Computed values

Compound	Symmetry	Case	Theory	Remark	Result	measured
MnFePt<sub>6</sub>	#225	-	DFT-LDA	not the ground state	magnetic moment per atom 1.05 μB/atom	-
Sc2In3GaN6	P4mm	Cd substituting for Sc (site 1 of 2), 1 in 8	DFT (PBEsol)	doubtful: it includes the strain energy of another functional's geometry	substitution energy E<sub>sub</sub> 5.76 eV	-
wurtzite zinc selenide	-	(11-20)-oriented surface, 4.0-Å-thick slab	HSE06@PBE	-	theoretical lowest direct bandgap 3.654 eV	bulk ZnSe (wurtzite, P63mc): band gap 2.8 eV
GeSb<sub>2</sub>S<sub>2</sub>Te<sub>2</sub>	#160	-	DFT-LDA	-	elastic stiffness coefficient c<sub>44</sub> 41.35 GPa; Poisson's ratio (Voigt–Reuss–Hill average) 0.252	-
YGaAlN<sub>3</sub>	#4	(100)-oriented surface, 15.3-Å-thick slab	DFT (PBE)	-	CBM depth below vacuum 1.81 eV	-
Mg<sub>4</sub>SSe<sub>3</sub>	#187	(11-20)-oriented surface, 11.1-Å-thick slab	HSE06@PBE	-	theoretical electronic band gap 3.09 eV	-
Ti<sub>5</sub>C<sub>2</sub>N<sub>3</sub>	#12	(100)-oriented surface, 13.1-Å-thick slab	DFT (PBEsol)	doubtful: it includes the strain energy of another functional's geometry	surface energy per unit area 4.31 J/m^2	-
GeSiN2O	P21	-	DFT (PBEsol)	-	cell parameter a 5.372 angstrom; unit-cell edge length b 4.987 angstrom; unit-cell edge length c 5.389 angstrom; ρ 3.728 g cm⁻³; average nearest-neighbor distance ⟨d<sub>NN</sub>⟩ 1.699 angstrom; lattice angle β of the conventional cell 116.7 degrees	-
Y<sub>2</sub>SiGeO<sub>7</sub>	#8	-	vdW-DF-cx	doubtful: it includes the strain energy of another functional's geometry	excess enthalpy over a mechanical mixture of C2/m Y<sub>2</sub>Si<sub>2</sub>O<sub>7</sub> and C2/m Y<sub>2</sub>Ge<sub>2</sub>O<sub>7</sub> 7.108 meV per atom	-
hafnium ditelluride	#164	two-dimensional structure, 2-layer stack	DFT (PBEsol)	-	work function 4.87 eV	-
WMoS<sub>3</sub>Te	#156	neutral sulfur-on-molybdenum antisite (S<sub>Mo</sub>), supercell of 24 atoms	PBE+D3(BJ)	-	mean outward NN displacement Δr around the defect 0.042 angstrom; maximum atomic displacement in the host lattice 0.136 angstrom	-
SnGeSi	#156	-	r2SCAN meta-GGA	-	cell parameter a 4.179 angstrom; unit-cell edge length c 20.42 angstrom	-
TiV<sub>3</sub>O<sub>8</sub>	#65	phosphorus substitutional on oxygen (P<sub>O</sub>) (site 3 of 3), 1 out of 16	r2SCAN meta-GGA	-	electronic density of states near the Fermi level (within about 0.4 eV) 0.201 states/eV per atom; spin polarization near the Fermi level 88.04 %; net spin magnetic moment per cell 5 μ_B; highest spin magnetic moment among all atomic sites 1.049 μ_B	-
Al2GaInSb3As	Pm, No. 6	-	PET-OMat-S (machine-learned potential)	-	enthalpy of formation -0.18 eV atom⁻¹	-
TiSSe	R3m	sheet, 3 layers	r2SCAN meta-GGA	doubtful: the smearing may have much effect on the result	ionization potential 6.40 eV	-
sodium hexafluorophosphate	#225	(001)-oriented surface, 3.9-Å-thick slab	PBE0@PBE	-	theoretical electronic band gap 10.15 eV	-